Calculated properties

Within HSE06, Fᵢ-Be_Si in 4H-silicon carbide (space group P6₃mc, hexagonal) (4H polytype, charge 0, spin 1/2, on the hexagonal site of Si, about Cs symmetry, nucleus: C with 4 Si at 1.88 to 1.89 Å, 2.87 Å from the atom with the most spin, mean of 2 alike) is found to have a smallest-magnitude principal value of the ¹³C hyperfine tensor of 8.25 MHz, an A(¹³C) principal value (second largest in magnitude) of 8.53 MHz, a largest-magnitude principal value of the ¹³C hyperfine tensor of 20.7 MHz and a core contribution to A_iso(¹³C) of -4.13 MHz.